Simulation summary

Formula, Theory, Remark, "Log10 of an upper bound on the rate constant in s⁻¹ (300 °C, in 100 Pa of N2)"
gas-phase reaction CH3CH2NH2 → C2H5 + NH2, a collision-limit estimate on CCSD(T)//PBE0-D3(BJ) with Lindemann falloff, not checked against measurements, -13.1
gas-phase reaction RuH2(PF3)4 → RuH2(PF3)3 + PF3, a collision-limit estimate on r2SCAN-D4//PBE0-D3(BJ) with Lindemann falloff, not checked against measurements, 1.8